Simulation summary

| formula | space group | functional | calculated onset above band gap [eV] | onset of direct absorption at 10 per μm [eV] | direct absorption at 589 nm [per μm] | efficiency of an ideal solar cell 0.5 μm thick by direct absorption [%] |
|---|---|---|---|---|---|---|
| TlCu(SeO4)2 | R-3 | r2SCAN shifted to the HSE06 gap | 0.00 | 1.74 | 3.5 | 31.4 |
| Ba3Sb2 | I-42d | r2SCAN+rVV10 shifted to the HSE06 gap | 0.19 | 1.91 | 23 | 16.9 |
| orthorhombic LiBaNpTe3 | #63 | r2SCAN+rVV10 shifted to the HSE06 gap | 0.26 | 2.86 | 4.9 | 25.1 |
| monoclinic Tl2UI4Br2 | #12 | r2SCAN+U shifted to the HSE06 gap | 0.16 | 4.19 | 0.00 | 7.1 |